Computed values

Compound  System  Functional  Remark  Phonon heat conductivity at a temperature of 200 K [W/(m K)]  Phonon heat conductivity at a temperature of 400 K [W/(m K)]  Phonon heat conductivity at a temperature of 600 K [W/(m K)]
3C-SiC  C-site Ni, neutral, 1e20 defects/cm³  HSE06 (partly with r²SCAN force constants) + T-matrix and Boltzmann transport  the same calculation in r2SCAN missed its lab check; may not be converged in the phonon mesh; from a small supercell, whose images affect the defect strongly  171  119  92.9